Computed values

Calculations on Ag2MgGeTe4 (I-42m, tetragonal) with DFT-r2SCAN yield a net moment of 0.00 μB per atom.